Q: What does vdW-DF2 give for orthorhombic osmium diboride (Pmmn, no. 59)?
A: The elastic constant C33 is 633 GPa, the elastic constant C44 is 155 GPa and the elastic constant C66 is 175 GPa.